{"formula": "In₂AsP(110) contacted by ZrGe₂", "xc": "r²SCAN", "specific interface energy γ_i [J/m²]": 0.57}
{"formula": "Cd₂SeTe(110) contacted by CoSi", "xc": "r²SCAN", "specific interface energy γ_i [J/m²]": 1.84}
{"formula": "Si(100) contacted by Hf₄CuSi₄", "xc": "r²SCAN", "specific interface energy γ_i [J/m²]": 0.54}
{"formula": "Ge(100) contacted by VNi₂", "xc": "r²SCAN", "specific interface energy γ_i [J/m²]": 0.74}
{"formula": "GaSb(110) contacted by Ti₂AlN", "xc": "r²SCAN", "specific interface energy γ_i [J/m²]": -0.48}
{"formula": "Si(110) contacted by AuZn", "xc": "r²SCAN", "specific interface energy γ_i [J/m²]": 0.74}
{"formula": "NiAs on 6H-SiC(0001)", "xc": "r²SCAN", "specific interface energy γ_i [J/m²]": 1.31}
{"formula": "β-Ga₂O₃(100) contacted by YPd₃", "xc": "r²SCAN", "specific interface energy γ_i [J/m²]": -0.65}
{"formula": "Sc3In on Si(110)", "xc": "r²SCAN", "specific interface energy γ_i [J/m²]": -1.04}
{"formula": "BAs(001) contacted by LaIr₅", "xc": "r²SCAN", "specific interface energy γ_i [J/m²]": -0.29}
{"formula": "CdS(0001) contacted by TaNi₂", "xc": "r²SCAN", "specific interface energy γ_i [J/m²]": 0.86}
{"formula": "ZnTe(110) contacted by HfMo₂", "xc": "r²SCAN", "specific interface energy γ_i [J/m²]": 0.81}
{"formula": "GaAs(110) contacted by Ni₂Ga₃", "xc": "r²SCAN", "specific interface energy γ_i [J/m²]": 1.17}
{"formula": "Si(100) contacted by TiSi₂, with Te segregated at the interface", "xc": "r²SCAN", "specific interface energy γ_i [J/m²]": 1.55}
{"formula": "TiZn2 on InGaAs2(110)", "xc": "r²SCAN", "specific interface energy γ_i [J/m²]": 0.46}
{"formula": "InAlAs₂(110) contacted by Ni₃Si", "xc": "r²SCAN", "specific interface energy γ_i [J/m²]": 1.07}
{"formula": "β-Ga₂O₃(100) contacted by IrTe₂", "xc": "r²SCAN", "specific interface energy γ_i [J/m²]": 1.07}
{"formula": "LaPt5 on CdZnTe2(001)", "xc": "r²SCAN", "specific interface energy γ_i [J/m²]": 0.24}
{"formula": "AlGaAs₂(110) contacted by WIr", "xc": "r²SCAN", "specific interface energy γ_i [J/m²]": 1.17}
{"formula": "InAlP₂(001) contacted by YPd₃", "xc": "r²SCAN", "specific interface energy γ_i [J/m²]": 0.15}
{"formula": "SiGe(110) contacted by ZrGa₂", "xc": "r²SCAN", "specific interface energy γ_i [J/m²]": 0.61}
{"formula": "4H-SiC(0001) contacted by Sm", "xc": "r²SCAN", "specific interface energy γ_i [J/m²]": 0.54}
{"formula": "ZnTe(110) contacted by ScIr₂", "xc": "r²SCAN", "specific interface energy γ_i [J/m²]": 0.55}
{"formula": "3C-SiC(110) contacted by Ti₂AlN", "xc": "r²SCAN", "specific interface energy γ_i [J/m²]": 0.67}
{"formula": "FeB4 on Ga2AsP(001)", "xc": "r²SCAN", "specific interface energy γ_i [J/m²]": 1.90}
{"formula": "Si(110) contacted by HfGa₃", "xc": "r²SCAN", "specific interface energy γ_i [J/m²]": 1.01}
{"formula": "YGa2 on GaN(0001)", "xc": "r²SCAN", "specific interface energy γ_i [J/m²]": 1.25}
{"formula": "GaN(0001̄) contacted by VNi₃", "xc": "r²SCAN", "specific interface energy γ_i [J/m²]": 2.28}
{"formula": "Si(111) contacted by Sc₅Si₃, with Mg segregated at the interface", "xc": "r²SCAN", "specific interface energy γ_i [J/m²]": 0.52}
{"formula": "HfRu on GaN(0001)", "xc": "r²SCAN", "specific interface energy γ_i [J/m²]": 1.99}
{"formula": "4H-SiC(0001) contacted by Rh₃Se₈", "xc": "r²SCAN", "specific interface energy γ_i [J/m²]": 1.32}
{"formula": "GaN(101̄0) contacted by TiAl₂", "xc": "r²SCAN", "specific interface energy γ_i [J/m²]": 0.64}